| Crystal | Symmetry | Theory | Result |
|---|---|---|---|
| LiGeSbO₅ | Cc, #9 | r2SCAN+rVV10 | D_calc 4.89 g/cm3; signed distance to the hull of all other phases (positive above) 36 meV/atom; cohesive energy 4.71 eV atom⁻¹ |
| AlB2-type BaGa2 | P6/mmm | r2SCAN | net magnetic moment μ 0.0 μB per atom |
| YPd₃Al₂ | Imma, #74 | r2SCAN+rVV10 | E_f -0.9 eV atom⁻¹ |
| cubic CdO2 | Pa-3 | r2SCAN | D_calc 6.39 g/cm3; signed distance to the hull of all other phases (positive above) 177 meV/atom; cohesive energy 2.92 eV atom⁻¹ |